Relaxed structures from a DFT study of these cases:
- C on Ga's site with added H near the interface of Si3N4 on the polar faces of GaN
- C on Ga's site near the interface of Si3N4 on the polar faces of GaN

They can include metastable forms and reference structures, such as a clean host or a free molecule. Learned potentials proposed many of the starting structures, and made any amorphous part.

A periodic cell (CGa74H22N146Si50, charge +1, net moment 1 μB), relaxed in HSE06:
293
Lattice="11.4786 0 0 -0.4415 11.4701 0 -0.2932 -0.2245 23.9293" pbc="T T T"
H 7.192 10.297 0.016
N 10.159 1.235 0.436
N 0.03 6.625 0.533
N 9.184 4.404 0.683
N 6.992 1.967 0.824
N 3.839 2.714 0.839
N 0.762 3.566 0.832
N 6.129 4.98 0.764
N 2.17 8.854 0.82
N 10.535 9.634 0.768
N 4.303 11.089 0.777
N 1.688 0.438 0.854
N 3.056 5.773 0.891
N 8.296 7.352 0.918
N 5.26 8.076 0.897
N 7.404 10.4 0.998
Ga 8.738 2.501 1.244
Ga 0.401 1.683 1.347
Ga 10.128 7.832 1.316
Ga 9.219 10.973 1.279
Ga 6.525 0.272 1.447
Ga 3.378 0.903 1.448
Ga 5.688 3.175 1.408
Ga 10.951 4.873 1.408
Ga 4.754 6.259 1.415
Ga 1.78 7.029 1.352
Ga 0.843 10.182 1.357
Ga 2.58 4.078 1.464
Ga 7.843 5.557 1.452
Ga 3.916 9.338 1.486
Ga 6.994 8.612 1.552
N 0.353 1.743 3.332
N 8.796 2.506 3.27
N 10.965 4.83 3.334
N 1.69 7.089 3.345
N 10.1 7.835 3.282
N 0.821 10.123 3.334
N 9.209 10.943 3.264
N 6.531 0.195 3.404
N 3.477 0.946 3.405
N 5.652 3.261 3.376
N 2.568 3.997 3.412
N 7.874 5.545 3.378
N 4.817 6.316 3.391
N 3.909 9.365 3.41
N 6.999 8.611 3.46
Ga 10.525 9.645 3.887
Ga 1.681 0.451 3.958
Ga 10.089 1.235 3.967
Ga 7.012 1.995 3.95
Ga 3.9 2.731 4.027
Ga 0.8 3.51 3.991
Ga 9.21 4.265 3.977
Ga 6.102 5.028 4.02
Ga 3.023 5.804 3.968
Ga -0.054 6.6 3.991
Ga 8.347 7.331 3.995
Ga 2.12 8.861 3.998
Ga 7.454 10.426 3.985
Ga 5.224 8.083 4.054
Ga 4.344 11.156 4.055
N 10.522 9.643 5.827
N 10.096 1.211 5.945
N 7.011 1.981 5.932
N 9.215 4.267 5.938
N 3.018 5.806 5.943
N 8.34 7.345 5.95
N 1.682 0.451 5.95
N 3.9 2.735 5.986
N 0.803 3.515 5.955
N 6.118 5.032 5.97
N -0.071 6.589 5.95
N 5.218 8.1 5.996
N 2.118 8.878 5.958
N 7.462 10.409 5.95
N 4.349 11.156 6.007
Ga 10.104 7.904 6.51
Ga 0.768 10.14 6.531
Ga 9.24 10.885 6.529
Ga 6.573 0.202 6.595
Ga 3.441 0.953 6.614
Ga 0.379 1.733 6.604
Ga 8.769 2.478 6.578
Ga 5.676 3.237 6.587
Ga 2.576 4.024 6.59
Ga 10.976 4.8 6.581
Ga 7.89 5.553 6.558
Ga 4.781 6.298 6.592
Ga 1.71 7.086 6.576
Ga 6.996 8.625 6.563
Ga 3.878 9.373 6.607
N 8.802 2.431 8.54
N 5.678 3.224 8.543
N 10.985 4.866 8.539
N 7.927 5.604 8.502
N 4.787 6.29 8.541
N 1.711 7.098 8.524
N 10.178 8.226 8.493
N 6.981 8.63 8.514
N 0.453 10.046 8.545
N 9.472 10.653 8.531
N 6.617 0.156 8.566
N 3.402 0.91 8.578
N 0.388 1.74 8.585
N 2.577 4.02 8.55
N 3.811 9.362 8.555
C 10.527 9.638 8.777
Ga 9.222 4.287 9.118
Ga 6.142 5.027 9.148
Ga -0.059 6.698 9.132
Ga 8.363 7.428 9.113
Ga 5.201 8.088 9.136
Ga 10.142 1.14 9.199
Ga 7.012 1.962 9.186
Ga 3.884 2.732 9.205
Ga 0.829 3.544 9.231
Ga 3.012 5.802 9.197
Ga 2.03 8.863 9.231
Ga 7.529 10.346 9.208
Ga 4.333 11.125 9.173
Ga 1.626 0.4 9.275
H 10.64 9.964 10.682
N 9.207 4.341 11.038
N -0.075 6.681 11.046
N 8.379 7.406 11.021
N 10.064 1.214 11.13
N 7.001 1.965 11.149
N 6.151 4.994 11.096
N 2.999 5.819 11.142
N 5.25 8.054 11.069
N 4.295 11.091 11.105
N 1.708 0.408 11.239
N 3.898 2.763 11.155
N 0.826 3.541 11.221
N 2.118 8.865 11.183
N 7.469 10.401 11.172
Ga 10.964 4.889 11.636
Ga 6.485 0.161 11.715
Ga 8.783 2.566 11.683
Ga 7.885 5.633 11.697
Ga 4.801 6.253 11.704
Ga 7.005 8.589 11.709
Ga 3.93 9.281 11.738
N 10.57 9.806 11.7
Ga 3.49 0.966 11.833
Ga 0.358 1.716 11.833
Ga 5.671 3.221 11.763
Ga 1.671 7.07 11.823
Ga 10.095 7.915 11.789
Ga 2.607 4.06 11.92
Ga 9.092 11.054 12.028
Ga 0.991 10.137 12.15
H 3.682 1.086 13.415
H 0.234 1.513 13.375
N 8.963 2.939 13.537
N 6.126 0.036 13.554
N 10.813 5.191 13.572
N 8.089 5.757 13.612
N 5.02 6.09 13.596
N 6.988 8.258 13.589
N 1.395 7.147 13.741
N 9.989 7.783 13.667
N 4.062 8.668 13.735
N 2.95 4.279 13.795
N 5.577 3.128 13.863
N 9.033 0.006 13.982
H -0.003 4.519 13.987
N 1.615 9.827 14.01
H 6.546 3.388 14.078
Si 9.169 4.563 14.062
H 4.266 9.601 14.123
Si 8.394 7.39 14.166
Si 5.497 7.597 14.194
Si -0.215 6.82 14.284
Si 4.553 4.642 14.359
H 0.466 2.647 14.473
Si 2.399 8.328 14.502
H 9.33 10.986 14.544
Si 5.622 1.352 14.601
Si 6.958 11.196 14.647
Si 8.845 1.739 14.736
N 0.563 3.4 15.154
N 7.268 1.391 15.307
Si 2.183 3.912 15.273
Si 0.913 10.6 15.291
N 1.53 0.807 15.522
N 9.217 4.317 15.727
N 10.684 10.647 15.687
N 3.379 2.743 15.841
N 4.669 0.47 15.903
N 10.116 1.84 15.916
N 5.692 7.649 15.902
N 8.459 7.836 15.867
N 6.591 10.173 15.932
N -0.387 6.773 16.024
N 4.705 4.832 16.088
Si 10.628 3.464 16.174
N 2.809 8.034 16.181
Si -0.089 0.805 16.299
Si 3.034 1.184 16.284
H 9.028 5.093 16.346
N 1.952 5.253 16.404
Si 7.036 8.583 16.445
Si 9.804 7.571 16.905
Si 4.383 7.926 16.909
N 1.29 10.021 16.917
Si 5.274 10.866 16.928
Si 4.539 3.342 16.987
H 6.422 2.055 17.079
Si 3.447 5.394 17.207
Si 0.498 5.744 17.165
Si -0.365 10.193 17.312
N 4.247 9.576 17.524
N 11.072 4.211 17.617
Si 2.516 9.158 17.614
N 5.688 2.354 17.725
H 6.815 6.046 17.847
N 2.6 1.357 17.927
N 10.297 8.907 17.939
N -0.14 0.312 18.012
N 9.405 6.422 18.097
N 4.07 6.696 18.105
N 6.843 0.119 18.178
N 3.502 4.003 18.203
N 7.08 8.767 18.156
H 2.058 0.614 18.339
N 0.608 6.745 18.592
H 8.73 2.144 18.71
Si 7.933 5.987 18.804
Si 2.683 2.727 18.943
Si 7.367 10.359 18.882
N 9.655 2.206 19.123
Si 10.065 3.887 19.056
Si 5.898 1.276 19.159
N 8.36 4.423 19.346
N 2.118 8.84 19.341
Si 10.366 0.682 19.426
Si 10.573 6.509 19.381
N 8.979 10.669 19.498
Si 10.108 9.293 19.642
Si 6.504 8.121 19.722
Si 4.282 6.273 19.828
Si 1.608 7.26 19.942
N 4.981 -0.075 19.957
N 1.313 3.027 19.969
N 3.832 2.283 20.115
N 10.939 4.973 20.079
N 5.431 4.899 20.182
N 2.57 5.856 20.272
N 7.501 6.857 20.251
N 9.899 7.769 20.321
N 4.898 7.921 20.273
N 6.643 9.749 20.32
N 6.405 2.475 20.37
Si 7.114 4.042 20.442
N 2.144 0.316 20.503
Si 1.135 4.654 20.613
N -0.023 9.887 20.584
Si 1.723 10.059 20.578
Si 3.777 0.725 20.802
Si 4.902 3.359 20.761
Si 4.786 9.734 20.804
N 10.996 0.932 21.139
Si 1.137 1.597 21.052
H -0.379 10.7 21.1
N 0.699 7.359 21.55
Si 8.694 7.37 21.47
H 0.154 8.218 21.498
N 3.144 9.884 21.672
Si 7.268 10.089 21.916
N 8.374 0.277 22.147
N 7.364 4.3 22.178
N 0.78 4.826 22.321
N 8.205 8.739 22.324
N 4.518 3.628 22.416
N 9.546 6.022 22.361
N 5.535 10.144 22.403
H 7.567 0.826 22.459
N 4.076 0.935 22.477
Si 9.809 1.258 22.496
N 1.678 2.298 22.538
N 10.123 3.032 22.522
H 5.489 6.116 22.568
Si -0.166 6.228 22.635
Si 8.971 4.394 22.835
Si 5.786 4.717 22.939
Si 3.428 2.402 23.045
Si 0.381 3.35 23.037
Si 4.056 10.825 22.954
H 1.943 8.624 23.73
H 10.167 9.39 23.678
H 7.941 7.283 23.838
H 5.005 7.901 23.809

A periodic cell (CGa74H22N146Si50), relaxed in HSE06:
293
Lattice="11.4786 0 0 -0.4415 11.4701 0 -0.2932 -0.2245 23.9293" pbc="T T T"
H 7.186 10.302 0.013
N 10.161 1.237 0.434
N 0.032 6.627 0.532
N 9.184 4.406 0.683
N 1.689 0.442 0.845
N 6.992 1.969 0.818
N 3.839 2.716 0.838
N 0.763 3.568 0.831
N 6.13 4.982 0.763
N 2.172 8.856 0.816
N 10.536 9.637 0.762
N 4.304 11.091 0.777
N 3.058 5.775 0.885
N 8.295 7.355 0.914
N 5.261 8.078 0.895
N 7.403 10.403 0.993
Ga 8.738 2.503 1.247
Ga 0.403 1.684 1.35
Ga 10.129 7.835 1.314
Ga 9.219 10.975 1.277
Ga 6.526 0.276 1.449
Ga 3.378 0.905 1.449
Ga 5.689 3.177 1.41
Ga 10.952 4.875 1.409
Ga 4.754 6.261 1.417
Ga 1.782 7.031 1.354
Ga 0.846 10.185 1.354
Ga 2.582 4.083 1.465
Ga 7.844 5.56 1.453
Ga 3.917 9.34 1.488
Ga 6.995 8.616 1.55
N 0.356 1.747 3.329
N 8.797 2.511 3.267
N 10.966 4.833 3.332
N 1.692 7.093 3.342
N 10.101 7.838 3.274
N 0.824 10.128 3.325
N 9.21 10.949 3.256
N 6.532 0.2 3.402
N 3.478 0.951 3.402
N 5.653 3.266 3.374
N 2.569 4.003 3.41
N 7.874 5.55 3.376
N 4.817 6.32 3.39
N 3.91 9.369 3.408
N 7 8.615 3.456
Ga 10.527 9.65 3.883
Ga 1.682 0.454 3.964
Ga 10.091 1.238 3.97
Ga 7.013 2 3.955
Ga 3.901 2.736 4.03
Ga 0.801 3.514 3.995
Ga 9.211 4.27 3.98
Ga 6.104 5.033 4.024
Ga 3.023 5.81 3.975
Ga -0.053 6.605 3.994
Ga 8.349 7.337 3.998
Ga 2.12 8.866 4.002
Ga 7.457 10.431 3.988
Ga 5.227 8.089 4.057
Ga 4.345 11.161 4.057
N 10.524 9.65 5.808
N 1.684 0.457 5.944
N 10.097 1.218 5.938
N 7.012 1.988 5.929
N 9.216 4.275 5.935
N 3.019 5.814 5.944
N -0.07 6.596 5.944
N 8.343 7.352 5.944
N 7.464 10.415 5.945
N 3.901 2.742 5.984
N 0.804 3.521 5.953
N 6.12 5.039 5.97
N 5.221 8.107 5.995
N 2.12 8.885 5.954
N 4.351 11.163 6.004
Ga 10.108 7.919 6.517
Ga 0.762 10.145 6.542
Ga 9.247 10.886 6.536
Ga 6.575 0.207 6.598
Ga 3.441 0.959 6.619
Ga 0.38 1.737 6.608
Ga 8.772 2.484 6.581
Ga 5.678 3.244 6.593
Ga 2.577 4.031 6.595
Ga 10.977 4.809 6.587
Ga 7.893 5.563 6.565
Ga 4.782 6.307 6.599
Ga 1.708 7.096 6.583
Ga 7.002 8.632 6.57
Ga 3.878 9.379 6.613
N 8.8 2.443 8.535
N 5.679 3.234 8.544
N 10.985 4.872 8.539
N 7.927 5.612 8.504
N 4.787 6.301 8.544
N 1.708 7.108 8.527
N 10.173 8.205 8.458
N 6.987 8.636 8.515
N 0.486 10.065 8.507
N 9.452 10.685 8.492
N 6.615 0.166 8.563
N 3.408 0.921 8.576
N 0.391 1.747 8.58
N 2.579 4.03 8.551
N 3.818 9.37 8.555
C 10.529 9.646 8.882
Ga 9.222 4.293 9.124
Ga -0.07 6.713 9.142
Ga 8.38 7.437 9.125
Ga 5.208 8.1 9.145
Ga 10.14 1.14 9.197
Ga 7.014 1.97 9.19
Ga 3.885 2.74 9.209
Ga 0.828 3.55 9.233
Ga 6.145 5.039 9.153
Ga 3.008 5.816 9.203
Ga 2.027 8.882 9.234
Ga 7.539 10.36 9.207
Ga 4.336 11.135 9.178
Ga 1.627 0.397 9.278
H 10.528 9.656 9.969
N 9.206 4.347 11.042
N 8.391 7.419 11.034
N 10.068 1.234 11.121
N 7.002 1.973 11.15
N 6.154 5.007 11.097
N 2.998 5.832 11.146
N -0.083 6.702 11.055
N 5.252 8.067 11.077
N 4.304 11.102 11.108
N 1.722 0.433 11.237
N 3.901 2.776 11.157
N 0.826 3.559 11.216
N 2.115 8.881 11.184
N 7.478 10.411 11.166
Ga 10.961 4.911 11.634
Ga 6.503 0.162 11.717
Ga 8.79 2.564 11.687
Ga 7.894 5.648 11.7
Ga 4.802 6.265 11.705
Ga 7.017 8.602 11.714
Ga 3.92 9.293 11.741
Ga 3.494 0.972 11.833
Ga 0.36 1.723 11.822
Ga 5.676 3.232 11.762
Ga 1.662 7.091 11.823
Ga 10.113 7.996 11.826
N 10.572 9.82 11.831
Ga 2.603 4.072 11.917
Ga 9.169 11.017 11.982
Ga 0.91 10.144 12.124
H 3.727 1.113 13.42
H 0.239 1.548 13.368
N 8.956 2.931 13.545
N 6.12 0.028 13.554
N 10.814 5.17 13.576
N 8.068 5.734 13.621
N 5.012 6.089 13.599
N 6.989 8.247 13.596
N 1.395 7.142 13.75
N 9.978 7.724 13.698
N 4.065 8.663 13.741
N 2.946 4.273 13.799
N 5.574 3.132 13.861
N 9.014 0.023 13.992
H -0.007 4.488 13.975
N 1.645 9.833 14.02
H 6.543 3.388 14.082
Si 9.164 4.553 14.063
H 4.267 9.598 14.124
Si 8.388 7.365 14.175
Si 5.495 7.595 14.193
Si -0.213 6.798 14.291
Si 4.551 4.639 14.356
H 0.466 2.641 14.478
Si 2.397 8.333 14.502
H 9.317 10.984 14.515
Si 5.607 1.346 14.589
Si 6.955 11.199 14.649
Si 8.835 1.724 14.737
N 0.565 3.387 15.169
N 7.247 1.395 15.312
Si 2.183 3.905 15.275
Si 0.916 10.591 15.286
N 1.524 0.801 15.527
N 9.22 4.317 15.733
N 10.686 10.637 15.694
N 3.377 2.736 15.846
N 4.661 0.462 15.907
N 10.106 1.836 15.926
N 5.689 7.642 15.906
N 8.452 7.82 15.88
N 6.586 10.169 15.934
N -0.382 6.759 16.038
N 4.704 4.825 16.089
Si 10.625 3.457 16.178
N 2.809 8.026 16.191
Si -0.096 0.796 16.293
Si 3.028 1.176 16.285
H 9.039 5.1 16.344
N 1.954 5.243 16.413
Si 7.033 8.579 16.444
Si 9.806 7.564 16.905
Si 4.382 7.921 16.91
N 1.294 10.025 16.927
Si 5.27 10.861 16.923
Si 4.538 3.335 16.986
H 6.411 2.039 17.067
Si 3.451 5.389 17.207
Si 0.499 5.735 17.172
Si -0.361 10.189 17.312
N 4.249 9.571 17.532
N 11.07 4.203 17.624
Si 2.517 9.154 17.612
N 5.689 2.347 17.724
N 2.599 1.353 17.931
H 6.815 6.044 17.851
N 10.303 8.901 17.942
N -0.143 0.307 18.015
N 9.406 6.42 18.104
N 4.075 6.689 18.11
N 6.846 0.114 18.18
N 3.507 3.998 18.208
N 7.079 8.763 18.158
H 2.043 0.615 18.335
N 0.611 6.735 18.602
H 8.746 2.136 18.673
Si 7.934 5.986 18.806
Si 2.682 2.725 18.942
Si 7.368 10.354 18.881
N 9.649 2.201 19.132
Si 10.064 3.882 19.059
Si 5.905 1.272 19.155
N 8.359 4.42 19.348
N 2.12 8.835 19.346
Si 10.365 0.677 19.425
Si 10.573 6.505 19.385
N 8.978 10.664 19.503
Si 10.11 9.289 19.64
Si 6.504 8.119 19.721
Si 4.282 6.27 19.829
Si 1.611 7.257 19.946
N 4.982 -0.073 19.959
N 1.309 3.025 19.969
N 3.82 2.287 20.126
N 10.935 4.969 20.086
N 5.433 4.897 20.186
N 2.572 5.852 20.278
N 7.501 6.856 20.254
N 9.902 7.767 20.326
N 4.899 7.919 20.278
N 6.641 9.748 20.321
N 6.401 2.473 20.37
Si 7.113 4.038 20.442
N 2.144 0.312 20.508
Si 1.133 4.651 20.613
N -0.022 9.883 20.588
Si 1.724 10.056 20.578
Si 3.777 0.726 20.802
Si 4.9 3.357 20.761
Si 4.787 9.735 20.804
N 10.996 0.931 21.14
Si 1.137 1.596 21.052
H -0.379 10.697 21.101
Si 8.694 7.369 21.471
H 0.156 8.217 21.502
N 0.702 7.358 21.555
N 3.146 9.883 21.674
Si 7.268 10.089 21.915
N 8.374 0.277 22.149
N 7.365 4.296 22.179
N 0.78 4.825 22.322
N 8.204 8.738 22.324
N 4.52 3.628 22.418
N 9.546 6.022 22.362
N 5.536 10.145 22.404
H 7.569 0.822 22.471
N 4.076 0.935 22.478
Si 9.81 1.258 22.497
N 1.678 2.299 22.537
N 10.124 3.032 22.522
H 5.492 6.115 22.565
Si -0.165 6.227 22.637
Si 8.972 4.393 22.836
Si 5.787 4.717 22.939
Si 3.428 2.402 23.044
Si 0.382 3.349 23.038
Si 4.057 10.826 22.955
H 1.947 8.624 23.727
H 10.169 9.393 23.673
H 7.939 7.286 23.835
H 5.004 7.902 23.806

A periodic cell (CGa74H21N146Si50, charge +1), relaxed in r2SCAN:
292
Lattice="11.4786 0 0 -0.4415 11.4701 0 -0.2932 -0.2245 23.9293" pbc="T T T"
H 7.188 10.299 0.018
N 10.157 1.235 0.437
N 0.032 6.624 0.541
N 9.183 4.403 0.688
N 1.686 0.439 0.844
N 6.99 1.968 0.809
N 3.837 2.714 0.84
N 0.76 3.566 0.836
N 6.129 4.98 0.765
N 2.169 8.853 0.815
N 10.533 9.634 0.763
N 4.301 11.092 0.783
N 3.056 5.774 0.876
N 8.292 7.351 0.918
N 5.259 8.077 0.892
N 7.402 10.402 1.001
Ga 8.737 2.501 1.238
Ga 0.398 1.682 1.344
Ga 1.781 7.028 1.349
Ga 10.126 7.83 1.308
Ga 0.843 10.182 1.345
Ga 9.217 10.976 1.271
Ga 6.521 0.276 1.442
Ga 3.376 0.904 1.446
Ga 5.686 3.175 1.404
Ga 10.949 4.873 1.411
Ga 4.753 6.259 1.407
Ga 2.58 4.08 1.459
Ga 7.842 5.555 1.453
Ga 6.993 8.613 1.547
Ga 3.915 9.34 1.482
N 0.353 1.744 3.334
N 8.793 2.506 3.269
N 10.964 4.832 3.339
N 1.69 7.09 3.347
N 10.097 7.836 3.281
N 0.82 10.124 3.331
N 9.208 10.944 3.264
N 6.529 0.197 3.403
N 3.473 0.948 3.405
N 5.651 3.261 3.372
N 2.568 4 3.408
N 7.872 5.547 3.381
N 4.815 6.317 3.385
N 3.906 9.365 3.408
N 6.997 8.612 3.46
Ga 10.523 9.645 3.872
Ga 1.68 0.453 3.954
Ga 10.088 1.238 3.963
Ga 7.01 1.998 3.951
Ga 3.899 2.733 4.026
Ga 0.801 3.513 3.99
Ga 9.208 4.265 3.977
Ga 6.099 5.028 4.018
Ga 3.024 5.804 3.968
Ga -0.054 6.602 3.989
Ga 8.344 7.332 3.992
Ga 5.221 8.083 4.05
Ga 2.12 8.861 3.993
Ga 7.45 10.428 3.979
Ga 4.342 11.158 4.052
N 10.52 9.644 5.825
N 7.01 1.984 5.929
N 9.215 4.269 5.936
N 3.018 5.808 5.94
N 1.679 0.453 5.955
N 10.096 1.213 5.951
N 3.898 2.737 5.983
N 0.803 3.52 5.952
N 6.117 5.035 5.966
N -0.074 6.596 5.958
N 8.341 7.35 5.956
N 5.213 8.102 5.991
N 2.115 8.882 5.962
N 7.462 10.411 5.954
N 4.348 11.159 6.003
Ga 10.101 7.902 6.49
Ga 0.772 10.144 6.502
Ga 9.234 10.892 6.501
Ga 6.567 0.209 6.598
Ga 3.444 0.958 6.62
Ga 0.381 1.744 6.609
Ga 8.764 2.483 6.583
Ga 5.674 3.24 6.591
Ga 2.577 4.026 6.595
Ga 10.973 4.799 6.587
Ga 7.887 5.55 6.562
Ga 4.78 6.299 6.596
Ga 1.715 7.085 6.58
Ga 6.987 8.626 6.563
Ga 3.879 9.378 6.611
N 8.801 2.434 8.536
N 5.678 3.226 8.543
N 10.983 4.873 8.536
N 7.926 5.607 8.499
N 4.788 6.292 8.54
N 1.718 7.097 8.519
N 10.19 8.284 8.533
N 6.969 8.63 8.505
N 6.614 0.16 8.561
N 3.398 0.913 8.576
N 0.393 1.755 8.577
N 2.579 4.022 8.55
N 3.806 9.368 8.551
N 0.41 10.043 8.578
N 9.506 10.632 8.56
C 10.53 9.654 8.675
Ga 9.221 4.291 9.131
Ga 8.331 7.427 9.134
Ga 5.19 8.09 9.148
Ga 10.156 1.168 9.216
Ga 7.012 1.965 9.197
Ga 3.886 2.734 9.218
Ga 0.833 3.555 9.246
Ga 6.14 5.027 9.159
Ga 3.018 5.799 9.207
Ga -0.037 6.688 9.154
Ga 7.501 10.338 9.219
Ga 4.326 11.13 9.187
Ga 1.622 0.43 9.301
Ga 2.044 8.846 9.252
N 9.202 4.341 11.041
N -0.078 6.682 11.048
N 8.379 7.406 11.023
N 10.066 1.233 11.123
N 6.15 4.999 11.098
N 2.999 5.821 11.143
N 5.246 8.063 11.072
N 4.296 11.101 11.109
N 1.715 0.428 11.238
N 7 1.968 11.151
N 3.898 2.765 11.161
N 0.824 3.549 11.224
N 2.122 8.867 11.18
N 7.467 10.406 11.156
Ga 10.957 4.899 11.647
N 10.575 9.804 11.584
Ga 6.496 0.161 11.722
Ga 8.784 2.561 11.695
Ga 7.888 5.639 11.707
Ga 4.8 6.261 11.708
Ga 7.01 8.598 11.712
Ga 0.356 1.718 11.843
Ga 5.672 3.225 11.773
Ga 1.666 7.075 11.828
Ga 10.113 7.995 11.768
Ga 3.923 9.295 11.758
Ga 3.486 0.965 11.852
Ga 2.604 4.063 11.928
Ga 9.178 10.989 11.935
Ga 0.889 10.123 12.081
H 3.685 1.095 13.423
H 0.234 1.529 13.377
N 8.959 2.937 13.544
N 6.115 0.014 13.551
N 10.807 5.185 13.575
N 8.076 5.754 13.62
N 5.014 6.099 13.597
N 6.992 8.265 13.587
N 1.403 7.132 13.741
N 9.991 7.769 13.657
N 4.066 8.677 13.738
N 2.954 4.273 13.796
N 5.582 3.133 13.857
N 9.025 0.005 13.961
H -0.006 4.51 13.985
N 1.614 9.824 13.99
H 6.554 3.388 14.075
Si 9.158 4.561 14.072
H 4.266 9.613 14.126
Si 8.403 7.394 14.16
Si 5.5 7.606 14.195
Si -0.214 6.819 14.278
Si 4.56 4.646 14.356
H 0.459 2.648 14.464
Si 2.393 8.335 14.495
H 9.327 10.968 14.496
Si 5.622 1.338 14.597
Si 6.966 11.18 14.634
Si 8.844 1.713 14.723
N 0.559 3.396 15.154
N 7.262 1.382 15.3
Si 2.181 3.901 15.27
Si 0.908 10.592 15.269
N 1.524 0.803 15.511
N 9.213 4.322 15.739
N 10.679 10.635 15.683
N 3.379 2.733 15.844
N 4.665 0.456 15.904
N 10.106 1.834 15.917
N 5.695 7.644 15.904
N 8.464 7.837 15.865
N 6.592 10.166 15.929
N -0.378 6.773 16.025
N 4.717 4.827 16.086
Si 10.622 3.456 16.177
N 2.81 8.03 16.178
Si -0.098 0.796 16.288
Si 3.026 1.172 16.279
H 9.037 5.107 16.353
N 1.961 5.247 16.4
Si 7.041 8.578 16.447
Si 9.809 7.571 16.901
Si 4.381 7.919 16.907
N 1.295 10.024 16.912
Si 5.274 10.857 16.923
Si 4.547 3.335 16.983
H 6.435 2.058 17.075
Si 3.456 5.387 17.204
Si 0.509 5.742 17.162
Si -0.36 10.187 17.305
N 4.253 9.57 17.535
N 11.078 4.201 17.62
Si 2.517 9.159 17.611
N 5.703 2.356 17.727
H 6.814 6.036 17.844
N 2.602 1.345 17.929
N 10.306 8.904 17.944
N -0.141 0.307 18.009
N 9.402 6.424 18.095
N 4.075 6.688 18.106
N 6.859 0.111 18.177
N 3.504 3.994 18.199
N 7.087 8.758 18.158
H 2.052 0.604 18.337
H 8.749 2.129 18.646
N 0.612 6.737 18.597
Si 7.931 5.982 18.8
Si 2.677 2.724 18.936
Si 7.376 10.351 18.885
N 9.643 2.195 19.127
Si 10.065 3.876 19.057
Si 5.921 1.265 19.156
N 8.359 4.416 19.342
N 2.116 8.84 19.345
Si 10.364 0.675 19.419
Si 10.571 6.502 19.377
N 8.983 10.66 19.509
Si 10.115 9.286 19.647
Si 6.505 8.116 19.723
Si 4.283 6.268 19.83
Si 1.613 7.259 19.948
N 4.983 -0.074 19.959
N 1.301 3.019 19.965
N 3.812 2.295 20.128
N 10.932 4.967 20.084
N 5.434 4.894 20.177
N 2.572 5.85 20.278
N 7.503 6.853 20.254
N 9.906 7.761 20.325
N 4.899 7.915 20.281
N 6.644 9.745 20.324
N 6.403 2.463 20.378
Si 7.118 4.028 20.439
N 2.147 0.31 20.512
Si 1.132 4.645 20.611
N -0.024 9.88 20.603
Si 1.722 10.055 20.588
Si 3.779 0.734 20.797
Si 4.899 3.359 20.759
Si 4.785 9.726 20.808
N 10.992 0.931 21.137
Si 1.134 1.59 21.052
H -0.384 10.693 21.117
Si 8.698 7.367 21.472
H 0.17 8.228 21.526
N 0.712 7.363 21.571
N 3.142 9.867 21.686
Si 7.267 10.087 21.919
N 8.366 0.281 22.145
N 7.365 4.296 22.18
N 0.782 4.824 22.324
N 8.212 8.74 22.331
N 4.518 3.633 22.419
N 9.549 6.022 22.369
N 5.536 10.14 22.414
H 7.559 0.828 22.467
N 4.08 0.934 22.477
Si 9.805 1.26 22.484
N 1.675 2.293 22.541
N 10.121 3.033 22.521
H 5.496 6.122 22.571
Si -0.159 6.23 22.64
Si 8.97 4.394 22.834
Si 5.787 4.721 22.939
Si 3.428 2.402 23.043
Si 0.382 3.348 23.038
Si 4.053 10.822 22.956
H 1.944 8.618 23.722
H 10.163 9.389 23.67
H 7.933 7.28 23.836
H 5.005 7.907 23.801
